When Gd<sub>3</sub>ScO<sub>6</sub> (No. 36) is calculated with r²SCAN, the principal component of the electric field gradient at the scandium site is -6.02 ×10²¹ V/m², the Sc-site field-gradient asymmetry parameter is 0.81, the Sc NQCC (absolute value) is 32.0 MHz and the highest NQR transition frequency for Sc is 6.39 MHz. When Pd<sub>8</sub>SnSb<sub>2</sub> (No. 12) is calculated with r²SCAN, the principal component of the electric field gradient at the tin site is -9.55 ×10²¹ V/m², the Sn-site field-gradient asymmetry parameter is 0.34, the principal component of the electric field gradient at the antimony site is -7.34 ×10²¹ V/m², the Sb-site field-gradient asymmetry parameter is 0.73, the Sb NQCC (absolute value) is 96.3 MHz and the highest NQR transition frequency for Sb is 26.7 MHz. When Ni14ZnGa (Amm2) is calculated with r²SCAN, the principal component of the electric field gradient at the zinc site is 2.88 ×10²¹ V/m², the Zn-site field-gradient asymmetry parameter is 0.38, the Zn NQCC (absolute value) is 8.49 MHz, the highest NQR transition frequency for Zn is 2.48 MHz, the principal component of the electric field gradient at the gallium site is 3.09 ×10²¹ V/m² and the Ga-site field-gradient asymmetry parameter is 0.40. When Ca<sub>4</sub>Mg<sub>4</sub>Fe<sub>3</sub>H<sub>22</sub> (No. 215) is calculated with r²SCAN, the principal component of the electric field gradient at the calcium site is 0.46 ×10²¹ V/m², the Ca-site field-gradient asymmetry parameter is 0.00, the Ca NQCC (absolute value) is 0.457 MHz, the highest NQR transition frequency for Ca is 0.098 MHz, the principal component of the electric field gradient at the magnesium site is -0.93 ×10²¹ V/m² and the Mg-site field-gradient asymmetry parameter is 0.00. We ran r²SCAN on MnFeGa (No. 62) and found that its principal component of the electric field gradient at the gallium site is 5.17 ×10²¹ V/m², its Ga-site field-gradient asymmetry parameter is 0.31, its Ga NQCC (absolute value) is 21.4 MHz and its highest NQR transition frequency for Ga is 10.8 MHz. We ran r²SCAN on Gd2ZnGa3 (Cm) and found that its principal component of the electric field gradient at the zinc site is 3.00 ×10²¹ V/m², its Zn-site field-gradient asymmetry parameter is 0.11, its Zn NQCC (absolute value) is 8.84 MHz and its highest NQR transition frequency for Zn is 2.64 MHz. When Y<sub>2</sub>MgRh<sub>3</sub> (No. 164) is calculated with r²SCAN, the principal component of the electric field gradient at the magnesium site is -0.14 ×10²¹ V/m², the Mg-site field-gradient asymmetry parameter is 0.00, the Mg NQCC (absolute value) is 0.687 MHz and the highest NQR transition frequency for Mg is 0.206 MHz. We ran r²SCAN on ZnSiF<sub>6</sub> (No. 148) and found that its principal component of the electric field gradient at the fluorine site is 14.8 ×10²¹ V/m² and its F-site field-gradient asymmetry parameter is 0.18. We ran r2SCAN+rVV10 on AgInZrSe3 (P21/m) and found that its principal component of the electric field gradient at the zirconium site is -4.05 ×10²¹ V/m², its Zr-site field-gradient asymmetry parameter is 0.59, its Zr NQCC (absolute value) is 17.2 MHz and its highest NQR transition frequency for Zr is 4.88 MHz. We ran r2SCAN+rVV10 on NaTlCd2Cl6 (C2/c) and found that its principal component of the electric field gradient at the sodium site is -0.36 ×10²¹ V/m², its Na-site field-gradient asymmetry parameter is 0.06, its Na NQCC (absolute value) is 0.903 MHz, its highest NQR transition frequency for Na is 0.452 MHz, its principal component of the electric field gradient at the thallium site is -5.91 ×10²¹ V/m² and its Tl-site field-gradient asymmetry parameter is 0.24. We ran r²SCAN on SrPd<sub>4</sub>Ga<sub>8</sub> (No. 139) and found that its principal component of the electric field gradient at the strontium site is 3.22 ×10²¹ V/m², its Sr-site field-gradient asymmetry parameter is 0.00, its Sr NQCC (absolute value) is 23.8 MHz, its highest NQR transition frequency for Sr is 3.96 MHz, its principal component of the electric field gradient at the palladium site is -3.81 ×10²¹ V/m² and its Pd-site field-gradient asymmetry parameter is 0.33. We ran r²SCAN on CaLa<sub>3</sub>Al<sub>2</sub> (No. 26) and found that its principal component of the electric field gradient at the calcium site is 0.53 ×10²¹ V/m², its Ca-site field-gradient asymmetry parameter is 0.15, its Ca NQCC (absolute value) is 0.520 MHz and its highest NQR transition frequency for Ca is 0.111 MHz. When Ni<sub>4</sub>Cu<sub>4</sub>Zn (No. 139) is calculated with r²SCAN, the principal component of the electric field gradient at the copper site is 1.31 ×10²¹ V/m², the Cu-site field-gradient asymmetry parameter is 0.87, the Cu NQCC (absolute value) is 6.94 MHz, the highest NQR transition frequency for Cu is 3.88 MHz, the principal component of the electric field gradient at the zinc site is 1.35 ×10²¹ V/m² and the Zn-site field-gradient asymmetry parameter is 0.00. When Y<sub>2</sub>Zn<sub>2</sub>Te (No. 166) is calculated with r²SCAN, the principal component of the electric field gradient at the tellurium site is 1.92 ×10²¹ V/m² and the Te-site field-gradient asymmetry parameter is 0.00. When Rb<sub>2</sub>CuF<sub>6</sub> (No. 139) is calculated with r²SCAN, the principal component of the electric field gradient at the rubidium site is -0.36 ×10²¹ V/m², the Rb-site field-gradient asymmetry parameter is 0.02, the Rb NQCC (absolute value) is 1.18 MHz, the highest NQR transition frequency for Rb is 0.588 MHz, the principal component of the electric field gradient at the copper site is 14.2 ×10²¹ V/m² and the Cu-site field-gradient asymmetry parameter is 0.01. When RbClO3 (R3m) is calculated with r²SCAN, the principal component of the electric field gradient at the rubidium site is 2.15 ×10²¹ V/m², the Rb-site field-gradient asymmetry parameter is 0.00, the Rb NQCC (absolute value) is 6.93 MHz, the highest NQR transition frequency for Rb is 3.47 MHz, the principal component of the electric field gradient at the chlorine site is -28.9 ×10²¹ V/m² and the Cl-site field-gradient asymmetry parameter is 0.00. We ran r²SCAN on CaSc3Pd8 (R3m) and found that its principal component of the electric field gradient at the calcium site is 0.12 ×10²¹ V/m², its Ca-site field-gradient asymmetry parameter is 0.00, its Ca NQCC (absolute value) is 0.119 MHz and its highest NQR transition frequency for Ca is 0.025 MHz. We ran r2SCAN+rVV10 on Ag2AuPSe4 (I-4) and found that its principal component of the electric field gradient at the phosphorus site is 0.165 ×10²¹ V/m², its P-site field-gradient asymmetry parameter is 0.00, its principal component of the electric field gradient at the selenium site is 41.9 ×10²¹ V/m² and its Se-site field-gradient asymmetry parameter is 0.19. When K<sub>3</sub>AgS<sub>2</sub> (No. 167) is calculated with r2SCAN+rVV10, the principal component of the electric field gradient at the sulfur site is 7.37 ×10²¹ V/m², the S-site field-gradient asymmetry parameter is 0.00, the S NQCC (absolute value) is 12.4 MHz and the highest NQR transition frequency for S is 6.18 MHz. When BaSrPd<sub>4</sub>Si<sub>2</sub> (No. 187) is calculated with r²SCAN, the principal component of the electric field gradient at the barium site is -19.6 ×10²¹ V/m², the Ba-site field-gradient asymmetry parameter is 0.00, the Ba NQCC (absolute value) is 112 MHz, the highest NQR transition frequency for Ba is 56.0 MHz, the principal component of the electric field gradient at the strontium site is -7.31 ×10²¹ V/m² and the Sr-site field-gradient asymmetry parameter is 0.00. When VAl<sub>2</sub> (No. 141) is calculated with r²SCAN, the principal component of the electric field gradient at the vanadium site is -1.64 ×10²¹ V/m², the V-site field-gradient asymmetry parameter is 0.49, the V NQCC (absolute value) is 2.07 MHz and the highest NQR transition frequency for V is 0.432 MHz. When Mg<sub>6</sub>AuGa<sub>2</sub> (No. 71) is calculated with r²SCAN, the principal component of the electric field gradient at the gallium site is -0.76 ×10²¹ V/m², the Ga-site field-gradient asymmetry parameter is 0.43, the Ga NQCC (absolute value) is 3.14 MHz and the highest NQR transition frequency for Ga is 1.62 MHz. When Rb<sub>4</sub>Y<sub>3</sub>PuO<sub>8</sub> (No. 166) is calculated with r2SCAN+U, the principal component of the electric field gradient at the yttrium site is 8.86 ×10²¹ V/m² and the Y-site field-gradient asymmetry parameter is 0.17. We ran r2SCAN+rVV10 on Cs<sub>2</sub>Cd<sub>2</sub>SnTe<sub>4</sub> (No. 12) and found that its principal component of the electric field gradient at the cesium site is -2.80 ×10²¹ V/m², its Cs-site field-gradient asymmetry parameter is 0.06, its Cs NQCC (absolute value) is 0.232 MHz, its highest NQR transition frequency for Cs is 0.050 MHz, its principal component of the electric field gradient at the cadmium site is -5.71 ×10²¹ V/m² and its Cd-site field-gradient asymmetry parameter is 0.52.